Computed values

formula & method & remark & reaction enthalpy at 298 K [kJ/mol] \\
\hline
abstraction by F in the gas phase, Al(CH$_3$CH(CH$_3$)O)(CH$_3$)$_2$ + F → Al(CH$_3$CH(CH$_2$)O)(CH$_3$)$_2$ + HF & PW6B95-D3(BJ)//ωB97X-D3(BJ) & - & -133.1 \\
gas-phase silyl group transfer between ZrF$_4$ and Si$_2$Cl$_6$ producing Zr(SiCl$_3$)F$_3$ and SiCl$_3$F & CCSD(T)//ωB97X-D3(BJ) & not checked against measurements; an atom bridges the metal and another atom in the product & 69.5 \\